First-principles data

RhSi [Pnma], S trapped at a vacancy of Rh, S next to 4 Si and 1 Rh by r2SCAN meta-GGA => S LVM energy (lowest of 3 modes, fixed host) 32 meV, second-lowest of the three local vibrational mode energies of S (host atoms fixed) 42 meV, highest vibrational mode energy ħω of S (host atoms fixed) 42 meV